Computed values

isolated Bi adatom on Ag(100)
functional: RPBE
remark: the same calculation in r2SCAN+rVV10 missed its lab check on metal adatoms
E_ads (vs. isolated atom, negative = bound): -2.275 eV

a single Pd adatom on bare monoclinic ZrO2(-111)
functional: r2SCAN+rVV10
remark: this method missed its lab check on metal adatoms
E_ads (vs. isolated atom, negative = bound): -2.385 eV

isolated Fe adatom on Pt(100)
functional: r2SCAN+rVV10
remark: this method missed its lab check on metal adatoms
E_ads (vs. isolated atom, negative = bound): -5.677 eV

a single Au adatom on Ta(100)
functional: r2SCAN+rVV10
remark: this method missed its lab check on metal adatoms
E_ads (vs. isolated atom, negative = bound): -4.775 eV

isolated Ge adatom on W(211)
functional: GGA-PBEsol
remark: not checked against measurements
E_ads (vs. isolated atom, negative = bound): -5.960 eV

isolated Ti_ad on Rh(111) (biaxial tension, ε = 3%)
functional: RPBE
remark: the same calculation in r2SCAN+rVV10 missed its lab check on metal adatoms
E_ads (vs. isolated atom, negative = bound): -6.089 eV

single W adatom on Cu(111) with 0.25 ML Sn substituted into the top layer
functional: RPBE
remark: the same calculation in r2SCAN+rVV10 missed its lab check on metal adatoms; the adatom is metastable, as it's lower once it enters or rearranges the surface; functionals disagree on its spin; the added element's arrangement is assumed
E_ads (vs. isolated atom, negative = bound): -3.139 eV

single Pt atom adsorbed on clean TaC(100)
functional: RPBE
remark: the same calculation in r2SCAN+rVV10 missed its lab check on metal adatoms
E_ads (vs. isolated atom, negative = bound): -4.163 eV